| compound | space group | case | theory | remark | result |
|---|---|---|---|---|---|
| electron-induced heterolytic cleavage of gas-phase Bi(SiH₃) into the Bi cation and the SiH₃ anion | - | - | CCSD(T)//ωB97X-D3(BJ) | not checked against measurements; an atom's spin-orbit lowering may be too small | thermochemical threshold energy at 0 K 7.77 eV |
| gas-phase reaction B(OtBu)3 + H2O → B(OH)(OtBu)2 + tBuOH | - | - | ωB97M-V//PBE0-D3(BJ) | not checked against measurements | reaction enthalpy at 298 K 1.9 kJ/mol; Gibbs energy of reaction at 298 K and 1 bar -11 kJ/mol; Gibbs energy of reaction at 500 K and 1 bar -22 kJ/mol; Gibbs energy of reaction at 700 K and 1 bar -33 kJ/mol |
| isolated Mo adatom on Mo(110) with 0.25 ML of Cu substituted into the surface layer | - | - | transition-state theory on r2SCAN+rVV10 | not checked against measurements; the added element's arrangement is assumed; the prefactor is assumed, and may be tenfold off | rate per path of exchange with a surface atom (25 °C) 1.6e-07 s⁻¹; rate per path of exchange with a surface atom (100 °C) 0.0011 s⁻¹; rate per path of exchange with a surface atom (250 °C) 26 s⁻¹; rate per path of exchange with a surface atom (400 °C) 6900 s⁻¹ |
| one fluorine atom introduced into the amorphous Ti₃₇Al₂₇C₃₆ structure | - | mean over cells, at the highest saddle of the easiest endless path | r2SCAN | a learned potential made the glass | distance from F to the nearest host atom 1.77 Å; coordination number of F 2 |
| gas-phase reaction SiH2I2 + NH3 → SiH2I(NH2) + HI | - | - | transition-state theory on ωB97M(2)//PBE0-D3(BJ) | not checked against measurements; the barrier from the reactants' complex may be much higher | log10 of the rate per molecule in s⁻¹ under 100 Pa of the co-reactant (200 °C) 0.5; log10 of the rate per molecule in s⁻¹ under 100 Pa of the co-reactant (300 °C) 0.9; log10 of the rate per molecule in s⁻¹ under 100 Pa of the co-reactant (400 °C) 1.2 |
| bare TiN(100) | - | surface Ti atom (bonded to 5 N, and to F of the adsorbate; 0.1 Å below the adsorbate-free surface's top heavy atom; one of 4 alike) beside intact adsorbed HfF4, coverage 0.86 per nm² | r2SCAN on r2SCAN+rVV10 geometries | - | Bader charge of Ti (ground state) 1.84 e; Bader charge of Ti (with the core hole, counting its charge) 1.47 e |
| aluminum | Fm-3m | decohesion at a (111) layer of silicon atoms substituting for aluminum, Si coverage 3.63 atoms nm⁻² or 1 per 4 primitive 1×1 cells, no net cell charge, cleavage through a 2.30 Å interlayer gap | r2SCAN | - | rigid separation energy (rigidly separated, far apart) 1.812 J/m² |
| La+Ta co-substituted HfO₂ with the tetragonal P42/nmc structure (cation-site fractions: 3.12% La, 3.12% Ta) | - | cell and ions relaxed to zero stress, single Hf₃₀LaTaO₆₄ SQS cell | HSE06 on r2SCAN+rVV10 geometries | not checked against measurements; the tetragonal cell is distorted, and is tetragonal only on average | computed band gap (counting any defect levels) 5.61 eV |